{"compound": "Ga3In2AlPAs5", "space_group": "R3, rhombohedral", "method": "PET-OMat-S (machine-learned potential)", "Voigt–Reuss–Hill shear modulus [GPa]": 33.14, "Young's modulus (Voigt–Reuss–Hill average) [GPa]": 83.45, "elastic stiffness c11 [GPa]": 103.8, "elastic stiffness c12 [GPa]": 39.45, "elastic stiffness c13 [GPa]": 27.27, "elastic stiffness c33 [GPa]": 123.9}
{"compound": "Y8Co3CuS4", "space_group": "Cm", "method": "MACE-MPA-0 (machine-learned potential)", "Voigt–Reuss–Hill shear modulus [GPa]": 44.20, "Young's modulus (Voigt–Reuss–Hill average) [GPa]": 111.1, "highest Γ-point phonon frequency of the simulation cell [cm-1]": 270.2, "formation energy referenced to the Cmcm phases of Y2CuS and Y2CoS [meV per atom]": 3.602, "Voigt-Reuss-Hill Poisson ratio ν_VRH": 0.256, "isotropic aggregate V_P [km s⁻¹]": 5.058}
{"compound": "HfY5P6", "space_group": "C2/m, monoclinic", "method": "MACE-MPA-0 (machine-learned potential)", "Voigt–Reuss–Hill shear modulus [GPa]": 68.44, "Young's modulus (Voigt–Reuss–Hill average) [GPa]": 166.7, "Voigt-Reuss-Hill Poisson ratio ν_VRH": 0.218, "isotropic aggregate V_P [km s⁻¹]": 6.085, "transverse wave speed c_T in a polycrystalline solid [km s⁻¹]": 3.654, "θ_D from elastic constants [K]": 430.6}
{"compound": "Sn2CdZnCu4S8", "space_group": "C2, monoclinic", "method": "PET-MAD-S 1.6 (machine-learned potential)", "Voigt–Reuss–Hill shear modulus [GPa]": 25.65, "Young's modulus (Voigt–Reuss–Hill average) [GPa]": 68.58, "highest Γ-point phonon frequency of the simulation cell [cm-1]": 329.1, "formation energy referenced to the I-4 phases of Cu2ZnSnS4 and Cu2CdSnS4 [meV per atom]": 3.777, "Voigt-Reuss-Hill Poisson ratio ν_VRH": 0.337, "isotropic aggregate V_P [km s⁻¹]": 4.721}
{"compound": "CdLiCs2F6", "space_group": "Fm-3m, cubic", "method": "DFT-PBEsol", "Voigt–Reuss–Hill shear modulus [GPa]": 12.48, "Young's modulus (Voigt–Reuss–Hill average) [GPa]": 33.88, "elastic stiffness c11 [GPa]": 45.89, "elastic stiffness c12 [GPa]": 36.46, "elastic stiffness c44 [GPa]": 23.37, "highest Γ-point phonon frequency of the simulation cell [cm-1]": 337.3}
{"compound": "Pb4IrCo3Nb4", "space_group": "P-43m, cubic", "method": "DFT-r2SCAN", "Voigt–Reuss–Hill shear modulus [GPa]": 62.98, "Young's modulus (Voigt–Reuss–Hill average) [GPa]": 166.9, "formation energy referenced to the F-43m phases of NbIrPb and NbCoPb [meV per atom]": 13.84, "Voigt-Reuss-Hill Poisson ratio ν_VRH": 0.325, "isotropic aggregate V_P [km s⁻¹]": 4.591, "transverse wave speed c_T in a polycrystalline solid [km s⁻¹]": 2.339}
{"compound": "Zn3BeSe4", "space_group": "P-43m, cubic", "method": "DFT-r2SCAN", "Voigt–Reuss–Hill shear modulus [GPa]": 34.80, "Young's modulus (Voigt–Reuss–Hill average) [GPa]": 89.30, "elastic stiffness c11 [GPa]": 98.85, "elastic stiffness c12 [GPa]": 53.39, "elastic stiffness c44 [GPa]": 46.32, "Voigt-Reuss-Hill Poisson ratio ν_VRH": 0.283}
{"compound": "AlInCu2Se4", "space_group": "I-42m, tetragonal", "method": "PET-OMat-S (machine-learned potential)", "Voigt–Reuss–Hill shear modulus [GPa]": 23.75, "Young's modulus (Voigt–Reuss–Hill average) [GPa]": 62.79, "elastic stiffness c11 [GPa]": 78.41, "elastic stiffness c12 [GPa]": 51.02, "elastic stiffness c13 [GPa]": 48.17, "elastic stiffness c33 [GPa]": 77.01}
{"compound": "Mg2VI6", "space_group": "P-31m", "method": "PET-OMat-S+D3(BJ) (machine-learned potential)", "Voigt–Reuss–Hill shear modulus [GPa]": 10.21, "Young's modulus (Voigt–Reuss–Hill average) [GPa]": 25.67, "elastic stiffness c11 [GPa]": 50.29, "elastic stiffness c12 [GPa]": 12.08, "elastic stiffness c13 [GPa]": 6.58, "elastic stiffness c33 [GPa]": 21.94}
{"compound": "Ga5MgPt4", "space_group": "Cm, monoclinic", "method": "PET-OMat-S (machine-learned potential)", "Voigt–Reuss–Hill shear modulus [GPa]": 41.88, "Young's modulus (Voigt–Reuss–Hill average) [GPa]": 112.8, "highest Γ-point phonon frequency of the simulation cell [cm-1]": 307.0, "formation energy referenced to the P-3m1 phases of Pt2Mg3 and Pt2Ga3 [meV per atom]": -31.87, "Voigt-Reuss-Hill Poisson ratio ν_VRH": 0.346, "isotropic aggregate V_P [km s⁻¹]": 3.996}
{"compound": "SnZrSe4", "space_group": "P21/m, monoclinic", "method": "PET-OMAD-S+D3(BJ) (machine-learned potential)", "Voigt–Reuss–Hill shear modulus [GPa]": 25.62, "Young's modulus (Voigt–Reuss–Hill average) [GPa]": 64.15, "Voigt-Reuss-Hill Poisson ratio ν_VRH": 0.252}
{"compound": "Zr2HfCo6Si6", "space_group": "I4/mmm, tetragonal", "method": "SevenNet-l3i5 (machine-learned potential)", "Voigt–Reuss–Hill shear modulus [GPa]": 61.49, "Young's modulus (Voigt–Reuss–Hill average) [GPa]": 166.4, "elastic stiffness c11 [GPa]": 238.5, "elastic stiffness c12 [GPa]": 164.3, "elastic stiffness c13 [GPa]": 151.4, "elastic stiffness c33 [GPa]": 288.8}
{"compound": "SnGe2SiSe8", "space_group": "P2, monoclinic", "method": "DFT-r2SCAN", "Voigt–Reuss–Hill shear modulus [GPa]": 12.45, "Young's modulus (Voigt–Reuss–Hill average) [GPa]": 30.72, "Voigt-Reuss-Hill Poisson ratio ν_VRH": 0.234, "isotropic aggregate V_P [km s⁻¹]": 2.845, "transverse wave speed c_T in a polycrystalline solid [km s⁻¹]": 1.677, "θ_D from elastic constants [K]": 180.3}
{"compound": "SnGe4Si", "space_group": "I-4m2, tetragonal", "method": "PET-OMat-S (machine-learned potential)", "Voigt–Reuss–Hill shear modulus [GPa]": 35.77, "Young's modulus (Voigt–Reuss–Hill average) [GPa]": 88.01, "elastic stiffness c11 [GPa]": 107.4, "elastic stiffness c12 [GPa]": 17.79, "elastic stiffness c13 [GPa]": 37.88, "elastic stiffness c33 [GPa]": 87.24}
{"compound": "Zr2Pt3Se10", "space_group": "C2/m", "method": "rVV10", "Voigt–Reuss–Hill shear modulus [GPa]": 18.34, "Young's modulus (Voigt–Reuss–Hill average) [GPa]": 47.32, "Voigt-Reuss-Hill Poisson ratio ν_VRH": 0.290}
{"compound": "AlAgSeS", "space_group": "I212121, orthorhombic", "method": "DFT-r2SCAN", "remark": "doubtful: the cell is unstable against strain in DFT", "Voigt–Reuss–Hill shear modulus [GPa]": 17.02, "Young's modulus (Voigt–Reuss–Hill average) [GPa]": 46.89, "Voigt-Reuss-Hill Poisson ratio ν_VRH": 0.378, "isotropic aggregate V_P [km s⁻¹]": 4.393, "transverse wave speed c_T in a polycrystalline solid [km s⁻¹]": 1.948, "θ_D from elastic constants [K]": 231.0}
{"compound": "Zn2Ba2Se3S", "space_group": "Pm, monoclinic", "method": "MACE-MPA-0 (machine-learned potential)", "Voigt–Reuss–Hill shear modulus [GPa]": 10.63, "Young's modulus (Voigt–Reuss–Hill average) [GPa]": 27.26, "highest Γ-point phonon frequency of the simulation cell [cm-1]": 255.2, "formation energy referenced to the P42/m phases of BaZnSe2 and BaZnS2 [meV per atom]": 0.525, "Voigt-Reuss-Hill Poisson ratio ν_VRH": 0.282, "isotropic aggregate V_P [km s⁻¹]": 2.997}
{"compound": "V7Ta6", "space_group": "R-3m, rhombohedral", "method": "PET-OMat-S (machine-learned potential)", "Voigt–Reuss–Hill shear modulus [GPa]": 52.70, "Young's modulus (Voigt–Reuss–Hill average) [GPa]": 144.2, "elastic stiffness c11 [GPa]": 246.2, "elastic stiffness c12 [GPa]": 147.9, "elastic stiffness c13 [GPa]": 144.5, "elastic stiffness c33 [GPa]": 274.9}
{"compound": "In2Cd2Li2Te5Se", "space_group": "P1, triclinic", "method": "DFT-HSE06", "Voigt–Reuss–Hill shear modulus [GPa]": 13.33, "Young's modulus (Voigt–Reuss–Hill average) [GPa]": 34.77, "formation energy referenced to the Cm phases of LiCdInSe3 and LiCdInTe3 [meV per atom]": -3.071, "Voigt-Reuss-Hill Poisson ratio ν_VRH": 0.304, "isotropic aggregate V_P [km s⁻¹]": 3.070, "transverse wave speed c_T in a polycrystalline solid [km s⁻¹]": 1.628}
{"compound": "Zn4Ni4Co4TiZr3", "space_group": "I-42m, tetragonal", "method": "SevenNet-0 (machine-learned potential)", "remark": "doubtful: it relaxed to a cell whose proportions differ from the given one's by over 8%", "Voigt–Reuss–Hill shear modulus [GPa]": 25.01, "Young's modulus (Voigt–Reuss–Hill average) [GPa]": 71.06, "highest Γ-point phonon frequency of the simulation cell [cm-1]": 232.8, "formation energy referenced to the I-4m2 phases of TiCoNiZn and ZrCoNiZn [meV per atom]": -12.15, "Voigt-Reuss-Hill Poisson ratio ν_VRH": 0.421, "isotropic aggregate V_P [km s⁻¹]": 4.786}
{"compound": "SnAuAgSrS4", "space_group": "C2, monoclinic", "method": "DFT-PBEsol", "Voigt–Reuss–Hill shear modulus [GPa]": 9.60, "Young's modulus (Voigt–Reuss–Hill average) [GPa]": 26.43, "highest Γ-point phonon frequency of the simulation cell [cm-1]": 348.5, "formation energy referenced to the I222 phases of SrAu2SnS4 and SrAg2SnS4 [meV per atom]": 3.099, "Voigt-Reuss-Hill Poisson ratio ν_VRH": 0.376, "isotropic aggregate V_P [km s⁻¹]": 2.946}
{"compound": "InAl3Zn4Rh4Ir4", "space_group": "P-42m, tetragonal", "method": "MACE-MPA-0 (machine-learned potential)", "Voigt–Reuss–Hill shear modulus [GPa]": 88.20, "Young's modulus (Voigt–Reuss–Hill average) [GPa]": 228.8, "highest Γ-point phonon frequency of the simulation cell [cm-1]": 311.4, "formation energy referenced to the P-43m phases of IrRhZnAl and IrRhZnIn [meV per atom]": 17.22, "Voigt-Reuss-Hill Poisson ratio ν_VRH": 0.297, "isotropic aggregate V_P [km s⁻¹]": 5.046}
{"compound": "InPd8", "space_group": "I4/mmm, tetragonal", "method": "SevenNet-0 (machine-learned potential)", "Voigt–Reuss–Hill shear modulus [GPa]": 33.17, "Young's modulus (Voigt–Reuss–Hill average) [GPa]": 93.02, "elastic stiffness c11 [GPa]": 220.1, "elastic stiffness c12 [GPa]": 108.2, "elastic stiffness c13 [GPa]": 146.0, "elastic stiffness c33 [GPa]": 184.4}
{"compound": "AgNi2Pd3V6", "space_group": "C2/m, monoclinic", "method": "MACE-MPA-0 (machine-learned potential)", "Voigt–Reuss–Hill shear modulus [GPa]": 76.16, "Young's modulus (Voigt–Reuss–Hill average) [GPa]": 200.9, "highest Γ-point phonon frequency of the simulation cell [cm-1]": 257.9, "formation energy referenced to the P4/mmm phases of V2PdAg and V2PdNi [meV per atom]": 15.19, "Voigt-Reuss-Hill Poisson ratio ν_VRH": 0.319, "isotropic aggregate V_P [km s⁻¹]": 5.782}
{"compound": "CuBe3Se2Te2", "space_group": "C2, monoclinic", "method": "PET-MAD-S 1.6 (machine-learned potential)", "Voigt–Reuss–Hill shear modulus [GPa]": 30.59, "Young's modulus (Voigt–Reuss–Hill average) [GPa]": 78.57, "highest Γ-point phonon frequency of the simulation cell [cm-1]": 511.3, "formation energy referenced to the I-42d phases of Be2SeTe and Cu2SeTe [meV per atom]": 33.69, "Voigt-Reuss-Hill Poisson ratio ν_VRH": 0.284, "isotropic aggregate V_P [km s⁻¹]": 4.459}
{"compound": "Pt5Rh", "space_group": "Cmmm, orthorhombic", "method": "PET-MAD-S 1.6 (machine-learned potential)", "Voigt–Reuss–Hill shear modulus [GPa]": 51.22, "Young's modulus (Voigt–Reuss–Hill average) [GPa]": 142.5, "Voigt-Reuss-Hill Poisson ratio ν_VRH": 0.392, "isotropic aggregate V_P [km s⁻¹]": 3.816, "transverse wave speed c_T in a polycrystalline solid [km s⁻¹]": 1.611, "θ_D from elastic constants [K]": 219.3}
{"compound": "Cu2SiS3", "space_group": "Imm2, orthorhombic", "method": "DFT-PBEsol", "Voigt–Reuss–Hill shear modulus [GPa]": 37.37, "Young's modulus (Voigt–Reuss–Hill average) [GPa]": 99.00, "Voigt-Reuss-Hill Poisson ratio ν_VRH": 0.325, "isotropic aggregate V_P [km s⁻¹]": 5.943, "transverse wave speed c_T in a polycrystalline solid [km s⁻¹]": 3.029}
{"compound": "ZnIr5Ta4", "space_group": "P4/mmm, tetragonal", "method": "PET-OMat-S (machine-learned potential)", "Voigt–Reuss–Hill shear modulus [GPa]": 84.82, "Young's modulus (Voigt–Reuss–Hill average) [GPa]": 227.3, "elastic stiffness c11 [GPa]": 355.1, "elastic stiffness c12 [GPa]": 163.0, "elastic stiffness c13 [GPa]": 184.8, "elastic stiffness c33 [GPa]": 355.5}
{"compound": "Sc6AsP2Sb2Bi", "space_group": "C2/m, monoclinic", "method": "PET-MAD-S 1.6 (machine-learned potential)", "Voigt–Reuss–Hill shear modulus [GPa]": 52.42, "Young's modulus (Voigt–Reuss–Hill average) [GPa]": 128.7, "highest Γ-point phonon frequency of the simulation cell [cm-1]": 296.3, "formation energy referenced to the C2/m phases of Sc6As3Sb2Bi and Sc6P3Sb2Bi [meV per atom]": 2.094, "Voigt-Reuss-Hill Poisson ratio ν_VRH": 0.228, "isotropic aggregate V_P [km s⁻¹]": 5.301}
{"compound": "Zr5Ta3Co2Ni2", "space_group": "Cm", "method": "MACE-MPA-0 (machine-learned potential)", "Voigt–Reuss–Hill shear modulus [GPa]": 43.40, "Young's modulus (Voigt–Reuss–Hill average) [GPa]": 118.9, "highest Γ-point phonon frequency of the simulation cell [cm-1]": 204.9, "formation energy referenced to the Cmme phases of Ta4CoNi and Zr4CoNi [meV per atom]": 37.61, "Voigt-Reuss-Hill Poisson ratio ν_VRH": 0.370, "isotropic aggregate V_P [km s⁻¹]": 4.613}
{"compound": "IrV3TiZr", "space_group": "R3m, rhombohedral", "method": "PET-MAD-S 1.6 (machine-learned potential)", "Voigt–Reuss–Hill shear modulus [GPa]": 52.69, "Young's modulus (Voigt–Reuss–Hill average) [GPa]": 141.7, "formation energy referenced to the R-3m phases of Zr2V3Ir and Ti2V3Ir [meV per atom]": 11.23, "Voigt-Reuss-Hill Poisson ratio ν_VRH": 0.344, "isotropic aggregate V_P [km s⁻¹]": 5.136, "transverse wave speed c_T in a polycrystalline solid [km s⁻¹]": 2.502}
{"compound": "Ti3NiAgAl", "space_group": "I4/mmm", "method": "MACE-MPA-0 (machine-learned potential)", "Voigt–Reuss–Hill shear modulus [GPa]": 41.14, "Young's modulus (Voigt–Reuss–Hill average) [GPa]": 111.5, "highest Γ-point phonon frequency of the simulation cell [cm-1]": 315.7, "formation energy referenced to the P4/mmm phases of Ti3Ni2Al and Ti3Ag2Al [meV per atom]": 47.93, "Voigt-Reuss-Hill Poisson ratio ν_VRH": 0.355, "isotropic aggregate V_P [km s⁻¹]": 5.532}